PtPd3SiGe3 in Pm, neutral Si vacancy, 32-atom cell, from the pure elements
functional: PET-OMAD-S (machine-learned potential)
defect formation enthalpy ΔHf: 1.53 eV

MgZnO2 in P-4m2, neutral vacant oxygen site (Va_O), 32-atom cell, from the pure elements
functional: r2SCAN+D4
remark: doubtful: it includes the strain energy of another functional's geometry
defect formation enthalpy ΔHf: 5.26 eV

hafnium zirconate in Pmmn, neutral vacant oxygen site (Va_O) (site 3 of 4), 48-atom cell, from the pure elements
functional: SevenNet-0 (machine-learned potential)
defect formation enthalpy ΔHf: 5.17 eV

SrAu2O4 in I41/a, neutral vacant strontium site (Va_Sr), 28-atom cell, from the pure elements
functional: MACE-MPA-0 (machine-learned potential)
defect formation enthalpy ΔHf: 8.46 eV

Al8C3Si3 in P-1, neutral Si vacancy (8-fold site), 28-atom cell, from the pure elements
functional: PBEsol+D3
remark: doubtful: it includes the strain energy of another functional's geometry
defect formation enthalpy ΔHf: 0.44 eV

Al3Ag in Pm-3m, neutral vacant silver site (Va_Ag), 32-atom cell, Al-rich
functional: DFT-PBE
defect formation enthalpy ΔHf: 0.58 eV

Ni2AsSb in P-6m2, neutral As vacancy, 32-atom cell, from the pure elements
functional: PET-OMat-S (machine-learned potential)
defect formation enthalpy ΔHf: 1.42 eV

Sr2CaO3 in P-3m1, neutral calcium-on-strontium antisite defect (Ca_Sr), under -2.4% of biaxial strain in the (0001) plane ({111} on the underlying cubic axes), 24-atom cell, from the pure elements
functional: PBE+D3(BJ)
remark: doubtful: it includes the strain energy of another functional's geometry
defect formation enthalpy ΔHf: -0.38 eV